First-principles data

1. HfSSe [C2/m], free-standing 2D crystal, 2-layer-thick film: r2SCAN+rVV10 hole effective mass (harmonic mean over directions) 0.226 m0
2. Pt3SSe5, sheet: HSE (remark: doubtful) ionization energy 6.15 eV
3. ordered Mg0.25Cd0.25Zn0.5S [R3m]: GGA-PBEsol electron band mass 0.17 m0
4. C3NbTa2 [P-3m1], neutral C self-interstitial (C_{i}), 24-atom cell, chemical potentials of the pure elements: PET-MAD-S 1.6 (machine-learned potential) energy of formation 5.11 eV